When BP (P42/mnm) is calculated with r2SCAN-L, the heat of formation is -0.31 eV atom⁻¹. Experiment gives BP (cubic, F-43m) a formation enthalpy of -27.6 kcal/mol (298 K). We ran DFT (PBEsol) on Cs2AlH3F2 (Amm2) and found that its heat of formation is -1.46 eV atom⁻¹. When CuRhYLa (No. 216) is calculated with r2SCAN+SOC, the heat of formation is -0.47 eV atom⁻¹. We ran hybrid DFT (HSE06) on Zn2BeTe3 (No. 156) and found that its heat of formation is -0.54 eV atom⁻¹. When Sn4Rh2LaCa (No. 2) is calculated with DFT (LDA) (remark: doubtful: it includes the strain energy of another functional's geometry), the heat of formation is -0.76 eV atom⁻¹. We ran hybrid DFT (HSE06) on WVO5 (No. 15) (remark: doubtful: it includes the strain energy of another functional's geometry) and found that its heat of formation is -2.19 eV atom⁻¹. When HgBa2AsSb (No. 11) is calculated with hybrid DFT (HSE06), the heat of formation is -1.00 eV atom⁻¹. We ran PBEsol+D3(BJ) on Sn2Zn2Sr (No. 11) (remark: doubtful: it includes the strain energy of another functional's geometry) and found that its heat of formation is -0.41 eV atom⁻¹. We ran TM on MnP-type VS (remark: doubtful: it includes the strain energy of another functional's geometry) and found that its heat of formation is -1.03 eV atom⁻¹. Experiment gives VS (phase not stated) a formation enthalpy of -0.976 eV/atom (298 K). We ran DFT (r2SCAN) on Al2Zn2Mg (No. 139) and found that its heat of formation is -0.02 eV atom⁻¹. When Fe2Pt2Cu3Ni3 (Pm) is calculated with rMS-RPBEl (remark: doubtful: it includes the strain energy of another functional's geometry), the heat of formation is 0.01 eV atom⁻¹. We ran DFT (PBEsol) on Y3CTe (No. 63) and found that its heat of formation is -0.83 eV atom⁻¹. When Co2FeB (No. 62) is calculated with hybrid DFT (HSE06) (remark: doubtful: it includes the strain energy of another functional's geometry), the heat of formation is -0.14 eV atom⁻¹. We ran DFT (r2SCAN) on Mo4C3 (No. 160) and found that its heat of formation is -0.02 eV atom⁻¹. When NiCo2Fe (No. 160) is calculated with PET-OMat-S (machine-learned potential), the heat of formation is 0.01 eV atom⁻¹. We ran DFT (r2SCAN) on GaIn6P3As4 (No. 160) and found that its heat of formation is -0.38 eV atom⁻¹. We ran DFT (r2SCAN) on Bi2PtRuTi2 (No. 122) and found that its heat of formation is -0.50 eV atom⁻¹. When GaTaOBr3Cl (No. 1) is calculated with rev-vdW-DF2, the heat of formation is -1.51 eV atom⁻¹. When MnLa2KO5 (No. 71) is calculated with DFT (r2SCAN), the heat of formation is -2.89 eV atom⁻¹. We ran PET-OMat-S (machine-learned potential) on TaTe5 (Cmcm) (remark: doubtful: it includes the strain energy of another functional's geometry) and found that its heat of formation is -0.17 eV atom⁻¹. We ran SevenNet-0 (machine-learned potential) on Cd2SiGeP4 (No. 82) and found that its heat of formation is -0.17 eV atom⁻¹. We ran rVV10 on V2Hf3S10 (No. 12) and found that its heat of formation is -1.37 eV atom⁻¹. We ran DFT (PBEsol) on Ge2CSn3Si2 (No. 8) and found that its heat of formation is 0.28 eV atom⁻¹. We ran hybrid DFT (HSE06) on BiTeS2O (No. 129) (remark: doubtful: it includes the strain energy of another functional's geometry) and found that its heat of formation is -0.38 eV atom⁻¹.